According to r2SCAN, ZrSnO4 (No. 15) (300 K) has a lattice thermal conductivity along the a axis of 8.1 W/m-K, a phonon thermal conductivity along b of 4.6 W/m-K and a κL along c of 7.0 W/m-K.
At the PBEsol with spin–orbit coupling level, ZrTaC2 (No. 166) shows an energy of the highest-frequency phonon mode of 86 meV.
At the r2SCAN level, the inner-shell 3d electrons of Te atoms in ordered Mg0.25Hg0.75Te (No. 215) (reference: NiTe2, in space group 164) shows a binding energy EB (E_VBM = 0) of 572.10 eV, a core-level binding energy shift of -0.52 eV, an initial-state CLS of -1.19 eV and a screening contribution to ΔEB of 0.67 eV.
According to r²SCAN+rVV10, ZnSiP (Cm) (at 300 K) has a cubic force at classical thermal amplitudes (% of harmonic) of 17, a percent 4-phonon contribution to τ⁻¹ of heat-carrying phonons of 24 and a percent of lattice heat conduction due to interband phonon tunneling of 1.
According to r2SCAN, Sc2MoO6 (No. 136) (remark: without LO-TO splitting) has a highest Γ-point phonon frequency of 831 1/cm.
According to r2SCAN, TiAsTe (Immm) has a heat of formation of -0.76 eV per atom.
According to r²SCAN with spin–orbit coupling, ordered Sb2Se2.625S0.375 (No. 2) (remark: The undoped crystal's own electrons and holes change the coefficient by 10 μV/K or more up to 10¹⁸ per cm³ at 900 K, and the second set's often at heavier doping and lower temperature too. Those values hang on the gap, and on giving electrons and holes the same relaxation time. r2SCAN usually makes a gap too narrow) has an intrinsic conductivity normalised by the scattering time τ along the axis of highest σ at 600 K of 0.00055 ×10¹⁸ per Ω m s, an intrinsic conductivity normalised by the scattering time τ along the axis of highest σ at 900 K of 0.030 ×10¹⁸ per Ω m s, a second-highest principal conductivity over scattering time at 600 K without doping of 0.00019 ×10¹⁸ per Ω m s, a second-highest principal conductivity over scattering time at 900 K without doping of 0.0097 ×10¹⁸ per Ω m s, an undoped electrical conductivity over relaxation time along the third principal axis at 600 K of 4.7e-05 ×10¹⁸ per Ω m s and an undoped electrical conductivity over relaxation time along the third principal axis at 900 K of 0.0025 ×10¹⁸ per Ω m s.
At the r²SCAN with spin–orbit coupling level, positive charge carriers (holes) in Li3As (No. 194) (remark: The undoped crystal's own electrons and holes change the coefficient by 10 μV/K or more up to 10¹⁸ per cm³ at 900 K, and the second set's often at heavier doping and lower temperature too. Those values hang on the gap, and on giving electrons and holes the same relaxation time. r2SCAN usually makes a gap too narrow. HSE06 gives these bands a gap of 1.08 eV) shows a thermopower S with 1e+18 carriers/cm³ at 600 K of 590 μV K⁻¹, a thermopower S with 1e+19 carriers/cm³ at 600 K of 394 μV K⁻¹, a thermopower S with 1e+20 carriers/cm³ at 600 K of 218 μV K⁻¹ and a thermopower S with 1e+21 carriers/cm³ at 600 K of 91 μV K⁻¹.
At the r²SCAN with spin–orbit coupling level, electrons in CaZrO3 (R3c) shows a thermopower S with 1e+18 carriers/cm³ at room temperature of -644 μV K⁻¹, a thermopower S with 1e+19 carriers/cm³ at room temperature of -446 μV K⁻¹, a thermopower S with 1e+20 carriers/cm³ at room temperature of -253 μV K⁻¹ and a thermopower S with 1e+21 carriers/cm³ at room temperature of -104 μV K⁻¹.
According to HSE06 with spin–orbit coupling, positive charge carriers (holes) in MgPd2PtO6 (No. 65) has a thermopower S with 1e+18 carriers/cm³ at 900 K of 160 μV K⁻¹, a thermopower S with 1e+19 carriers/cm³ at 900 K of 189 μV K⁻¹, a thermopower S with 1e+20 carriers/cm³ at 900 K of 268 μV K⁻¹ and a thermopower S with 1e+21 carriers/cm³ at 900 K of 118 μV K⁻¹.
According to r²SCAN+rVV10, Cs2SnI6 (Fm-3m) (remark: may be too low, without LO-TO splitting) has a phonon cut-off frequency ν_max of 178 1/cm.
According to r²SCAN+U, MnFe3O5 (No. 63) (300 K) has a κph of 5.2 W/m-K, a lattice thermal conductivity without isotope scattering of 5.2 W/m-K, a lattice thermal conductivity at a grain size of 100 nm of 4.1 W/m-K, a phononic thermal diffusivity of 1.6 mm²/s, an isochoric heat capacity Cv of 3.27 MJ/(m³ K) and a heat-capacity-weighted anharmonic linewidth (% of frequency) of 3.3.